NiSi (nickel monosilicide) (Pnma), bound P–vacancy pair, with the vacancy on the Si site,, P next to 6 Ni and 2 Si; RPBE on rescaled r2SCAN geometries (remark: not checked against measurements); interstitial P–vacancy binding energy without zero-point correction (positive = attractive): 3.83 eV; trapping energy of interstitial phosphorus at the vacancy (positive if trapping is favourable, including r2SCAN zero-point energy): 3.84 eV